- ZnSrBaSeO6 in F-43m, cubic: LAK (remark: doubtful: it includes the strain energy of another functional's geometry) energy of mixing from Ba2ZnSeO6 and Sr2ZnSeO6 in the Fm-3m structure 11.93 meV/atom